Simulation summary

Q: What does r²SCAN+SOC give for Zr substituting for V (site 2 of 2) in V4InC2Sb (space group P-6m2) (1 in 16) (remark: doubtful: it includes the strain energy of another functional's geometry)?
A: The substitution energy is -0.47 eV.

Task: estimate the optB88-vdW result for B substituting for N in Zr5Ge3N (space group P63/mcm) (1 in 4) (remark: doubtful: it includes the strain energy of another functional's geometry).
Answer: substitution energy 2.86 eV

Q: What does DFT-HSE06 give for substitutional Ti on the vanadium site in Hf<sub>2</sub>VN<sub>3</sub> (space group P-3m1, #164) (site fraction 1/4) (remark: doubtful)?
A: The substitution energy is -1.96 eV.

Task: estimate the DFT-r2SCAN result for substitutional P on the S site (site 1 of 3) in copper cadmium tin sulfide (space group Pmn2<sub>1</sub>, #31) (site fraction 1/16).
Answer: substitution energy 1.30 eV

Q: What does PET-MAD-S 1.6 (machine-learned potential) give for substitutional Bi on the Pt site in PtAg<sub>3</sub> (space group Pm-3m, #221) (site fraction 1/8)?
A: The substitution energy is 0.36 eV.

Task: estimate the DFT-r2SCAN result for substitutional Pt on the Si site in fluorite-type cobalt disilicide (space group Fm-3m, #225) (site fraction 1/16).
Answer: substitution energy 0.92 eV

Q: What does N12 give for Hf substituting for Nb in 2H-NbSe2 (space group P63/mmc) (1 in 8) (remark: doubtful: it includes the strain energy of another functional's geometry)?
A: The substitution energy is -0.28 eV.

Task: estimate the DFT-PBEsol result for substitutional Te on the P site in pyrite-type platinum diphosphide (space group Pa-3, #205) (site fraction 1/32).
Answer: substitution energy 2.38 eV

Q: What does MACE-MPA-0 (machine-learned potential) give for substitutional Pb on the Zn site in LN-type zinc metatitanate (site fraction 1/8)?
A: The substitution energy is 1.73 eV.

Q: What does DFT-HSE06 give for substitutional Zn on the Mg site (4-fold site) in Mg<sub>2</sub>Ge<sub>3</sub>O<sub>8</sub> (space group P6<sub>3</sub>mc, #186) (site fraction 1/4)?
A: The substitution energy is 2.46 eV.

Q: What does DFT-r2SCAN give for substitutional O on the Cl site in cesium sodium bismuth chloride (space group Fm-3m, #225) (site fraction 1/18)?
A: The substitution energy is 2.22 eV.

Q: What does BEEF-vdW give for substitutional Ta on the Zr site (15-fold site) in Zr<sub>5</sub>Ge<sub>3</sub> (space group P6<sub>3</sub>/mcm, #193) (site fraction 1/20) (remark: doubtful: it includes the strain energy of another functional's geometry)?
A: The substitution energy is 1.30 eV.

Q: What does rev-vdW-DF2 give for V substituting for Ta in TiTaSn4 (space group I4/mcm) (1 in 4) (remark: doubtful: it includes the strain energy of another functional's geometry)?
A: The substitution energy is -0.11 eV.

Q: What does DFT-HSE06 give for substitutional Al on the Zn site in Ti<sub>2</sub>RuZn (space group P4/mmm, #123) (site fraction 1/8)?
A: The substitution energy is -0.36 eV.

Q: What does PET-MAD-S 1.6 (machine-learned potential) give for Cd substituting for In (next to 4 As) in In5NAs4 (space group I-4) (1 in 20)?
A: The substitution energy is 0.76 eV.

Q: What does SevenNet-0 (machine-learned potential) give for substitutional vanadium on the Al site (11-fold site) in Cu<sub>2</sub>Al<sub>3</sub> (space group P-3m1, #164) (site fraction 1/18)?
A: The substitution energy is 0.33 eV.